Q: What does DD-PBE0 on HSE06 geometries give for the scandium-calcium pair (ScGa–CaGa) in wurtzite gallium mononitride [No. 186] (charge +1, spin 1, about Cs symmetry, nucleus: Ca with 5 N at 2.20 to 2.92 Å, part of the defect, 2.25 Å from the atom with the most spin) (remark: the isotropic part lacks core polarization)?
A: The ⁴³Ca Fermi-contact hyperfine constant is -11.9 MHz and the anisotropic ⁴³Ca hyperfine constant b (A∥ = a + 2b) is -2.86 MHz.